First-principles data

compound  space group  functional  result  observed
rhombohedral Sr₃CdO₄  R3̄m  DFT-HSE06  theoretical least direct gap 3.98 eV  -
CsYF4  Fmmm  DFT-r2SCAN  theoretical least direct gap 7.43 eV  -
tetragonal Sr₂CaTeO₆  I4/m  DFT-r2SCAN  theoretical least direct gap 4.42 eV  -
trigonal HgTa₂O₆  P3̄1m  DFT-HSE06  theoretical least direct gap 3.86 eV; density 9.20 g/cm³; energy above competing phases 41 meV/atom  -
orthorhombic CsMn₃CdAs₃  P222₁  DFT-r2SCAN  theoretical least direct gap 0.92 eV  -
trigonal copper indium sulfide  P3m1  r²SCAN+rVV10  theoretical least direct gap 0.91 eV  CuInS2 (chalcopyrite, I-42d): band gap = 1.53 eV
ScInS3  C2/m  DFT-HSE06  theoretical least direct gap 2.14 eV  -
cubic Ba₂FePaO₆  Fm3̄m  r²SCAN+U  theoretical least direct gap 2.62 eV  -
Pd3S4Cl2  C2/m  DFT-HSE06  theoretical least direct gap 1.78 eV  -
Bi2InSe4I  C2/m  HSEsol  theoretical least direct gap 1.84 eV; density 7.01 g/cm³; energy above competing phases 1 meV/atom  -
rhombohedral KLuSe₂  R3̄m  DFT-HSE06  theoretical least direct gap 3.85 eV  -
Cs2SnI3Br3  Pmn21  DFT-HSE06  theoretical least direct gap 1.32 eV  Cs2SnI3Br3 (cubic, Fm-3m): band gap = 1.43 eV